Computed values

C dangling bond (backed by three Si, a C adatom over a second-layer C) with P in place of the C near the interface of SiO2 on the polar faces of 4H-SiC, 0.4 Å into the amorphous SiO2 from interface 1, the Si face, (0001), of 4H-SiC against SiO2 / HSE06 hybrid DFT (remark: one site in one model; this method missed its lab check) / (+2/+1) charge transition level above the VBM of 4H-SiC 0.59 eV / (+1/0) charge transition level above the VBM of 4H-SiC 0.95 eV